According to PBEsol, MoFePtNi (I-4m2) has a net moment of 0.48 μB per atom.
At the HSE06@PBE level, a sheet of SnGeSSe (P21/m) (1 layer) shows an ionization potential of 5.00 eV.
According to GAM, iron substituting for aluminum (Fe_Al) in cubic AlCa3O (Pm-3m, cubic) (12.5% Fe) (remark: doubtful) has a spin polarisation near the Fermi level of -22.76 % and a net spin moment of the cell of 1.254 μB.
At the HSE06+D3 level, monoclinic Hf4S10Zr (C2/m, monoclinic) shows a lattice constant a of 13.59 Å, a lattice constant b of 3.625 Å, a lattice constant c of 13.92 Å, a density of 5.455 g/cm³, a mean distance to the nearest neighbour of 2.533 Å and a β of the conventional cell of 91.94 °.
According to r2SCAN, cubic AsMn2V (Fm-3m, cubic) has a volume of 11.4 Å³ per atom.
According to PBEsol, monoclinic silver aluminum ditelluride (AgAlTe2) (P21/c, monoclinic) has an energy of formation of -0.25 eV per atom.
According to sX-LDA, the (100) surface of CsBeF3 (P212121) (7.2 Å film) has a calculated smallest direct gap of 8.556 eV.
At the r2SCAN level, In2AlPSbAs (Pm) shows an onset of strong absorption (10 per μm) of 2.036 eV, a reflectance at 589 nm of 36.28 %, a refractive index at 589 nm of 3.944, an extinction coefficient at 589 nm of 0.562, a refractive index at 193 nm of 1.088 and an extinction coefficient at 193 nm of 2.433.
At the HSE06 level, the tetragonal Mg2PdSn2(001) surface (I41/amd, tetragonal) (4.9 Å film) (remark: doubtful) shows a work function of 3.99 eV.
At the PBEsol level, Y3PTe2 (P-3m1) shows an elastic constant C33 of 103.0 GPa, an elastic constant C44 of 60.51 GPa, a Poisson's ratio (Hill average) of 0.268, a longitudinal speed of sound in a polycrystal of 4.662 km/s, a transverse speed of sound in a polycrystal of 2.626 km/s and an elastic Debye temperature of 293.7 K.
At the PBEsol level, the tetragonal AlCoTi(100) surface (I4mm, tetragonal) (5.6 Å film) shows a work function of 3.93 eV.
At the vdW-DF3-opt2 level, a neutral missing silver atom (v_Ag) (next to 9 Ag and 3 Cu) in rhombohedral Ag3Cu2 (R-3m, rhombohedral) (35-atom cell, Ag-rich) (remark: doubtful: it includes the strain energy of another functional's geometry) shows a defect formation energy of 0.88 eV.
At the r2SCAN level, a film with its surfaces parallel to the (110) planes of CaIrY (about 7 Å thick) shows an electron affinity of 3.07 eV.
According to vdW-DF3-opt2, the monoclinic AgAuSn2(001) surface (P21/m, monoclinic) (21.1 Å film) (remark: doubtful) has a density of states within about 0.2 eV of the Fermi level of 0.394 states/eV per atom.
According to HSE06, Pd substituting for Al in Nb2AlC MAX phase (P63/mmc) (1 in 8) (remark: doubtful) has a substitution energy of 0.72 eV.
At the HISS level, the monoclinic CoMnS3(100) surface (P21/m, monoclinic) (11.3 Å film) shows a calculated band gap of 0.00 eV.
At the HSE06 level, orthorhombic BiLa4NP2 (Cmcm, orthorhombic) shows a density of states within about 0.4 eV of the Fermi level of 0.163 states/eV per atom.
According to PBEsol, hexagonal Al3MnSi2Y3 (P-62m, hexagonal) (remark: not the ground state) has a density of states within about 0.2 eV of the Fermi level of 0.569 states/eV per atom, a spin polarisation near the Fermi level of -57.76 %, a shear modulus (Hill average) of 74.39 GPa, a Young's modulus (Hill average) of 178.1 GPa, an elastic constant C11 of 174.3 GPa and an elastic constant C12 of 41.54 GPa.
At the MN12-SX level, Mg3BN3 (P4/mmm) shows a median energy of the optical transitions of 8.779 eV.
According to HISS, rhombohedral FHK2 (R-3m, rhombohedral) has a calculated band gap of 5.23 eV.
According to HSE06+D3(BJ), monoclinic PtSe8Sn2Ta (Pm, monoclinic) has a density of states within about 0.4 eV of the Fermi level of 0.168 states/eV per atom.
According to PBEsol, the (010) surface of Cs2TlAs (Amm2) (5.6 Å film) has an electron affinity of 1.14 eV.
According to GAM, the (110) surface of K2NaCrH6 (Fm-3m) (11.4 Å film) (remark: doubtful: it includes the strain energy of another functional's geometry) has a surface energy of 0.44 J/m².
According to r2SCAN, the orthorhombic Co2Hf3Rh(100) surface (Cmmm, orthorhombic) (6.7 Å film) has a work function of 4.13 eV.
According to EV93, SrO3 (Aea2) has a calculated smallest direct gap of 2.864 eV.
According to LDA, neutral antisite nickel on the iron sublattice (Ni_Fe) in tetragonal Fe2Hf3Ni (P4/mmm, tetragonal) (24-atom cell, from the pure elements) (remark: doubtful: it includes the strain energy of another functional's geometry) has a defect formation energy of -0.04 eV.
According to PBEsol, the orthorhombic AsIn3SSe2(100) surface (Pmn21, orthorhombic) (8.2 Å film) has a surface energy of 0.35 J/m².
At the mTASK level, Cs substituting for Rb in Rb2HfF6 (P-3m1) (1 in 6) shows a calculated widest gap near the Fermi level of 10.16 eV and a calculated gap between filled and empty levels of 10.16 eV.
At the SCAN level, the trigonal HgMgTe2(11-20) surface (P3m1, trigonal) (6.9 Å film) shows an ionization potential of 5.58 eV.
At the r2SCAN level, barium substituting for cesium (Ba_Cs) (site 2 of 2) in tetragonal CsF4Fe (P4/nmm, tetragonal) (1 in 4) (remark: not the ground state; doubtful: two programs disagree under PBEsol) shows a calculated widest gap near the Fermi level of 1.389 eV and a calculated gap between filled and empty levels of 0.000 eV.
At the HISS level, the tetragonal Cl4Cs2O2Os(100) surface (I4/mmm, tetragonal) (14.4 Å film) shows a calculated smallest direct gap of 4.012 eV.
At the PBEsol level, the rhombohedral Br3InSn(10-10) surface (R-3, rhombohedral) (4.5 Å film) shows a mean distance to the nearest neighbour of 2.784 Å, a distance between the film's outermost nuclei of 3.016 Å and a shortest distance between two atoms of 2.645 Å.